Calculated properties

r2SCAN run on SSc2 in No. 129 finished: theoretical band gap Eg = 0.00 eV